Computed values

At the HSE03 level, a La atom occupying a Sc lattice site in ScTaAl₄ (F4̄3m, no. 216) (sublattice concentration 1/4) shows a density of states within about 0.4 eV of the Fermi energy of 0.246 states/eV per atom.
According to r2SCAN, a La atom occupying a Hf lattice site (13-fold site) in Hf₅Te₄ (I4/m, no. 87) (20% La substitution) has a density of states within about 0.4 eV of the Fermi energy of 0.743 states/eV per atom.
According to LDA, a Re atom occupying a Co lattice site in L12 TiCo₃ (Pm3̄m, no. 221) (16.7% Re substitution) has a density of states within about 0.4 eV of the Fermi energy of 1.266 states/eV per atom, a total spin moment ms of the cell of 0.000 μB and a largest atomic spin magnetic moment of 0.000 μB.
At the r²SCAN+SOC level, a P atom occupying a N lattice site in ZrTiN (Pmmn, no. 59) (sublattice concentration 1/8) shows a density of states within about 0.4 eV of the Fermi energy of 0.635 states/eV per atom.
According to LDA, an As atom occupying a Pt lattice site in A15 Mo₃Pt (Pm3̄n, no. 223) (sublattice concentration 1/8) has a density of states within about 0.4 eV of the Fermi energy of 0.925 states/eV per atom.
At the r2SCAN level, a Ta atom occupying a Zr lattice site (12-fold site) in Zr₅Te₄ (I4/m, no. 87) (6.67% Ta substitution) shows a density of states within about 0.4 eV of the Fermi energy of 0.567 states/eV per atom.
According to HSE06, Y6Pt13Ga4 (Im-3m) has a density of states within about 0.4 eV of the Fermi energy of 0.282 states/eV per atom.
According to HSE06, TaIrRhCo (P1̄, no. 2) has a density of states within about 0.4 eV of the Fermi energy of 0.321 states/eV per atom.
According to HISS, a neutral Si-site vacancy in MoSi (P4/nmm, no. 129) (32-atom supercell) has a density of states within about 0.4 eV of the Fermi energy of 0.284 states/eV per atom.
According to r²SCAN+rVV10, Au substituting for Ru in YRuP (P-62m) (1 in 9) has a density of states within about 0.4 eV of the Fermi energy of 0.355 states/eV per atom.
At the LDA level, a neutral Co antisite on the Al site (next to 6 Al and 4 Co) in ScCo₄Al₈ (I4/mmm, no. 139) (26-atom supercell) shows a density of states within about 0.4 eV of the Fermi energy of 0.805 states/eV per atom.
At the r2SCAN level, a W atom occupying a Hf lattice site in Mg₂HfIn (P4/mmm, no. 123) (sublattice concentration 1/8) shows a density of states within about 0.4 eV of the Fermi energy of 0.396 states/eV per atom.